Calculated properties

Task: estimate the r2SCAN result for Na3Hg2RhO6 (C2/m, no. 12).
Answer: unsigned on-site spin magnetic moment (Rh, w/ SOC) 0.83 μ_B

Task: estimate the r2SCAN result for HfTiInAl (P4mm, no. 99).
Answer: unsigned on-site spin magnetic moment (Ti, w/ SOC) 0.35 μ_B and total spin magnetic moment with spin-orbit coupling 0.48 μB per formula unit

Q: What does r2SCAN give for NiAgAu4 (P4/mmm)?
A: The unsigned on-site spin magnetic moment (Ni, w/ SOC) is 0.62 μ_B.

Q: What does r2SCAN give for Ni3RuPt (P-1, no. 2)?
A: The unsigned on-site spin magnetic moment (Ni, w/ SOC) is 0.75 μ_B, the unsigned on-site spin magnetic moment (Ru, w/ SOC) is 0.87 μ_B, the unsigned on-site spin magnetic moment (Pt, w/ SOC) is 0.25 μ_B and the total spin magnetic moment with spin-orbit coupling is 3.22 μB per formula unit.